Computed values

Q: What does r2SCAN give for HfRhCuIn (F-43m)?
A: The Im ε_inter at ħω = 0.5 eV is 38, the Im ε_inter at ħω = 0.75 eV is 11, the Im ε_inter at ħω = 1 eV is 8.1, the Im ε_inter at ħω = 1.25 eV is 48, the Im ε_inter at ħω = 1.5 eV is 20 and the Im ε_inter at ħω = 2 eV is 9.1.

Task: estimate the r²SCAN+rVV10 result for Rb3TbHo2Se6 (C2/m).
Answer: enthalpy of formation -2.0 eV/atom

Q: What does r2SCAN give for MnPd5Sn (P4/mmm)?
A: The reflectance at 450 nm is 59 %, the reflectance at 550 nm is 59 %, the reflectance at 633 nm is 59 % and the reflectance at 650 nm is 59 %.

Q: What does r2SCAN give for BaNiGa4 (Pmma)?
A: The average QTAIM charge of Ba is 1.20 e, the average QTAIM charge of Ni is -0.64 e and the average QTAIM charge of Ga is -0.14 e.

Q: What does r2SCAN give for Ra2Au (Pnnm)?
A: The density of states at the Fermi level is 0.77 per eV per atom.

Q: What does HSE06 give for Ba8Ni6N7 (C2/c)?
A: The calculated minimum direct band gap is 0.79 eV.

Q: What does r2SCAN give for HfZr2P2 (P4/mbm)?
A: The unscreened Drude plasma energy is 2.88 eV, the smallest principal value of unscreened ħω_p is 2.82 eV, the lowest-energy plasmon is 19.11 eV, the localised surface plasmon Q factor (−ε_1/ε_2) for 633 nm light is 0.05, the solar absorptivity of the opaque material is 44 % and the visible light transmission (VLT) through a 10 nm film is 30 %.

Q: What does r2SCAN give for Y6Si2Se3S (C2/m)?
A: The reflectance at 450 nm is 29 %, the reflectance at 550 nm is 32 %, the reflectance at 633 nm is 34 % and the reflectance at 650 nm is 34 %.

Task: estimate the r2SCAN result for Rh4ZnAl3 (Pmmm).
Answer: worst-axis ρ_0λ 24.8 ×10⁻¹⁶ Ω m²

Q: What does r²SCAN+U give for Li3MnRhO6 (C2)?
A: The enthalpy of formation is -1.7 eV/atom.

Task: estimate the r²SCAN+rVV10 result for Y5SiSe5 (C2/m).
Answer: λ at the reflectance dip 530 nm and reflectivity at the dip wavelength 22 %

Q: What does r²SCAN+rVV10 give for C15H10BrFO2S (P-1)?
A: The atomic volume is 11 A^3/atom.

Task: estimate the r2SCAN result for Pd12Cu3In (P4/mmm).
Answer: intraband plasma frequency 5.24 eV, root-mean-square Fermi velocity 3.80 ×10⁵ m/s, figure of merit ρ_0λ 8.56 ×10⁻¹⁶ Ω m², lowest plasma frequency ω_p 5.05 eV, highest plasma frequency ω_p in any direction 5.33 eV and product of resistivity and electron mean free path along the most favourable axis 8.10 ×10⁻¹⁶ Ω m²

Task: estimate the r2SCAN result for ScNi3Zn9 (C2/m).
Answer: real part of the dielectric function at 633 nm -3.4 and imaginary part of the dielectric function at 633 nm 19

Q: What does r2SCAN give for Eu2RhPdGa4 (Amm2)?
A: The per-atom electron population of the occupied Eu(5d) states is 1.7, the europium 5d band centre (filled states only, Fermi level at zero) is -3.02 eV, the per-atom electron population of the occupied Eu(4f) states is 6.8, the europium 4f band centre (filled states only, Fermi level at zero) is -0.34 eV, the per-atom electron population of the occupied Rh(4d) states is 8.4 and the rhodium 4d band centre (filled states only, Fermi level at zero) is -2.53 eV.

Task: estimate the r²SCAN+U result for Zn2CrTa2O8 (C2/c).
Answer: electron DOS effective mass 3.6 m₀, N_C (300 K) 1.7e+20 cm^-3, energy offset of the next same-spin conduction band 0.28 eV, hole effective mass 17 m₀, density of states effective mass of holes 11 m₀ and valence band effective density of states N_v at 300 K 8.6e+20 cm^-3

Task: estimate the r²SCAN+rVV10 result for Eu5Cd2Sb5F (Cmcm).
Answer: unscreened Drude plasma energy 1.47 eV, smallest principal value of unscreened ħω_p 0.60 eV, lowest-energy plasmon 12.17 eV, solar absorptivity of the opaque material 65 %, visible light transmission (VLT) through a 10 nm film 43 % and hyperbolic window width 0.00 eV

Task: estimate the r2SCAN result for SrPuGe (P4/nmm).
Answer: intraband plasma frequency 1.72 eV, root-mean-square Fermi velocity 1.88 ×10⁵ m/s, figure of merit ρ_0λ 36.1 ×10⁻¹⁶ Ω m², lowest plasma frequency ω_p 1.01 eV, highest plasma frequency ω_p in any direction 1.98 eV and product of resistivity and electron mean free path along the most favourable axis 28.0 ×10⁻¹⁶ Ω m²

Q: What does r2SCAN give for Hf3Mo3AsP2 (P-62m)?
A: The d_NN(Mo–As) is 2.50 angstrom, the d_NN(Mo–P) is 2.61 angstrom and the d_NN(Hf–P) is 2.73 angstrom.

Q: What does r2SCAN give for Ti2WAl (Fm-3m)?
A: The enthalpy of formation is -0.3 eV/atom.

Task: estimate the r²SCAN+U result for Na2FeSnF6 (P1).
Answer: enthalpy of formation -2.6 eV/atom

Task: estimate the r2SCAN result for recoil-free γ-ray resonance absorption by antimony-121 in Ca3Cm2Sb3O14 (P-1).
Answer: mean IS (vs. InSb) 8.24 mm/s

Q: What does r2SCAN give for Hf2FePd9 (P4/mmm)?
A: The shear modulus μ is 86.7 GPa, the E is 226 GPa, the Poisson ratio is 0.30, the D_calc is 12.4 g/cm^3, the modulus of hydrostatic compression is 190 GPa and the universal anisotropic index is 0.41.

Q: What does r2SCAN give for Ti2CoIr2CuGa2 (P-4m2) (remark: metallic, and in good metals electrons carry most of the heat)?
A: The K/μ is 2.97, the longitudinal wave velocity is 5.11 km s⁻¹, the sound velocity v_T (shear mode) is 2.46 km s⁻¹, the average speed of sound is 2.77 km s⁻¹, the T_Debye is 344 K and the minimum lattice thermal conductivity κ_min is 0.97 W/(m·K).